Crystal; Space group; Case; Method; Remark; Result
amorphous oxide with a metal composition of In:Ga:Zn = 4:1:1; -; "O atom (bonded to 2 In and 1 Ga; 3.95 Å from the defect) at an O vacancy with one H 4.1 Å away (charge -1; as H on metal; the missing O was bonded to 3 In and 1 Ga; the metals nearest to the vacant site are In at 1.6 Å, In at 1.7 Å, In at 2.5 Å, In at 3.3 Å and In at 3.4 Å)"; HSE06 on r2SCAN geometries; "such values missed their lab check; a learned potential made the glass; it may ionize in a larger cell; metals trap two of the electrons, and in HSE06 such forms are almost never as stable as charge +1"; C_Q (e²qQ/h) of ¹⁷O 4.54 MHz
β-Si3N4(0001) covered with NH2 (6.0 nm⁻²) and NH (6.0 nm⁻²); -; "band of the skeletal bend at C bonded to O and Ru (mixed with the skeletal bend at Ru bonded to six C and N; the higher in wavenumber of 2 such; one mode per cell) at the reacting site after the step Ru(chd)(CO)3 → Ru(chd)(CO)2* + CO (chd = 1,3-cyclohexadiene), 1.5 nm² cell"; GGA-PBEsol; "not checked against measurements; the product may have lower forms; less sure, as it couples to atoms that were held"; absolute IR intensity A per cell (E-field perpendicular to the surface) 0.0 km/mol
hexagonal gallium nitride; -; Mn_Ga-Li_i, charge +1, spin 2, about C1 symmetry, nucleus: N with 1 Li at 1.93 Å, 3 Ga at 1.95 to 1.99 Å and 1 Mn at 2.13 Å, 2.13 Å from the atom with the most spin; HSE; -; p-orbital spin population in the atom's PAW sphere 0.025 electrons
amorphous SiO2 with 1.4 free OH per nm²; -; etch step (*O)3Si(OH) + HF(g) → (*O)2SiF(OH) + *OH (HF breaking the Si-O back bond), at the Si that starts bonded to O at 1.62, O at 1.63, O at 1.65 and O at 1.66 Å, whose 1.66 Å bond breaks, 1.45 nm² cell; HSE06-D3(BJ)//r2SCAN+rVV10; "r2SCAN+rVV10 missed its lab check on barriers; one patch of a glass that a learned potential made; one site of one small amorphous model; the surface is metastable, as it has a lower form"; activation barrier relative to the adsorbed reactants 0.84 eV
HfO2 (amorphous) contacted on both sides by Ti3AlC(001); -; "C atom (bonded to 5 Ti at 2.04 to 2.10 Å; 2.1 Å from the defect's centre; 1.9 Å into the electrode from the electrode's outer plane) at a Ti vacancy (in the electrode's outer plane) in a stack"; r2SCAN ΔSCF; "atoms' shifts narrowly missed their lab check; one small model of the interface; the stack's own moments are left out"; "C 1s BE (vs. EF, calibrated to one measured line) 281.74 eV; shift in the carbon 1s binding energy from its average in the interior of the electrode in the structure without the defect -0.36 eV"
monolayer of HfOF2 isostructural with NbOI2; -; relaxed from a polar start; HSE06 on r2SCAN+rVV10 geometries; "not checked against measurements; it has no polar well; another form is lower than the polar one"; calculated band gap 5.27 eV
aqueous H2F3⁻ scission of the Si-O bond of Si(OH)2-O within the cyclic cluster Si(OH)2O(SiH2O)3, a SiO2 model; -; 3 further explicit waters, etchant at 1 mol/L, associative path; ωB97M-V/SMD//B3LYP-D4; "this method missed its lab check; the change with temperature is unreliable"; "Gibbs energy of activation at 80 °C taken as the largest increase from the reactants or any preceding minimum 51.0 kJ mol⁻¹; log10 of the Eyring rate constant per bond (s⁻¹) at 80 °C and 1 M etchant 5.3"
bulk BP (F-43m) in which Mg substitutes for 3.12% of the B (N_Mg = 1.3×10²¹ cm⁻³); -; periodic array of neutral dopants, at the undoped r2SCAN lattice, no spin-orbit coupling; TASK on r2SCAN geometries; the same calculation in HSE06 missed its lab check; "calculated Eg(charged) − Eg(neutral) for the undoped host with as many holes in jellium 0.020 eV; conductivity effective mass of the undoped host with an equal hole concentration in jellium 0.374 m0; unscreened plasma energy of the pristine host with as many holes and a uniform compensating background charge 2.22 eV"
bare α-Al2O3(1-102); -; ordered monolayer of the sulfonic acid C8H18O3S (R-SO3H → RSO3* + H*, R = octyl, H* on a surface anion), 2.74 molecules per nm², 2 per cell; optB88-vdW on rev-vdW-DF2 geometries; not checked against measurements; grafting energy per molecule from the vapour onto the ungrafted surface (favourable when negative) -4.31 eV
Cl-covered Rh(111) at a coverage of 12.1 Cl atoms/nm², starting from the clean surface; -; removal of one surface atom as RhCl3(g), 0.75 nm² cell; RPBE//r2SCAN+rVV10; "not checked against measurements; a rebuilt layer, which a real surface needn't reach; an upper bound; r2SCAN+rVV10's magnetism here may be an artefact"; removal energy of the most easily removed site found, with surface species providing any ligands 1.21 eV
Hf0.5Zr0.5O2:(Ba,W) in the polar Pca2₁ phase, on 6.25% and 6.25% of cation sites respectively; -; stress-free, one quasi-random Hf14Zr14Ba2W2O64 cell, single domain, axis 1 the long one and 3 along the polarization as counted from fluorite; r2SCAN+rVV10; not checked against measurements; "piezoelectric stress coefficient e33 -2.34 C/m²; piezoelectric stress coefficient e31 -3.19 C/m²; piezoelectric stress coefficient e32 -2.10 C/m²; piezoelectric stress coefficient e15 -0.45 C/m²; piezoelectric stress coefficient e24 0.66 C/m²"
Si0.5Ge0.5(100)-p(2×2) buckled-dimer surface, no adsorbates; -; etch step CH3Cl(g) → CH3 (on 1 Ge) + Cl (on 1 Si) (CH3Cl breaking its C-Cl bond), 1.22 nm² cell; r2SCAN+rVV10; one random arrangement of the alloy; "ZPE correction to the activation energy from the adsorbed state -0.05 eV; transition-state ZPVE relative to that of the separated reactants -0.02 eV; ZPE(adsorbed reactant state) − ZPE(separated reactants) 0.03 eV; zero-point energy correction to the reaction energy relative to the separated reactants -0.01 eV"
reaction MoO(acac)2(OH)* → MoO(acac)2* + OH* on Mo(111); -; acac: acetylacetonate; harmonic transition-state theory on rev-vdW-DF2; "this method missed its lab check on barriers; close to its periodic image, so may depend on the cell's size"; "log10(k1/s⁻¹), forward step, T = 200 °C 9.8; log10(k1/s⁻¹), forward step, T = 300 °C 10.5; log10(k1/s⁻¹), forward step, T = 400 °C 11.0; log10 of the site-normalized backward rate constant in s⁻¹ at unit coverages, 300 °C 11.1"
fluorinated monoclinic HfO2(001), with 7.6 bridging F per nm², then modified (added HF: 0.9 per nm²); -; recoil ejection of F from the surface, kick along the outward normal to the F atom, which has 1 F-Hf bond to the surface and is outermost, 1.06 nm² cell at 0 K, one trajectory after a recoil of 8.155 eV; r2SCAN molecular dynamics; the fragment may still share charge with the slab where its flight was stopped; "elevation of F relative to its starting height at an elapsed time of 6.09 fs 0.54 Å; elevation of F relative to its starting height at an elapsed time of 12.93 fs 1.07 Å; elevation of F relative to its starting height at an elapsed time of 19.37 fs 1.51 Å; elevation of F relative to its starting height at an elapsed time of 28.06 fs 2.04 Å; elevation of F relative to its starting height at an elapsed time of 37.06 fs 2.53 Å; elevation of F relative to its starting height at an elapsed time of 47.56 fs 3.05 Å"
cubic SiC (silicon carbide); No. 216; interstitial F at the core of the 30° Shockley partial dislocation with Si core atoms, Burgers vector 1/6⟨112⟩, line along ⟨110⟩, glide plane (111), core structure: glide set, with its core atoms paired along the line, one defect per 12.3 Å of line; r²SCAN; not checked against measurements; ε(+1/-1) − E_VBM in the bulk 0.71 eV
silicon (100)-(2×1) with a single iodine on each dimer atom; -; etch step (*Si)2(*SiI)SiI → the surface without it + SiI2(g) (SiI2 leaving, with its neighbour's I), 1.18 nm² cell; RPBE//r2SCAN+rVV10; "not checked against measurements; for the first to leave a perfect terrace; includes the strain of a crowded layer; the product is barely a minimum"; ΔE to the adsorbed final state, prior to desorption 3.05 eV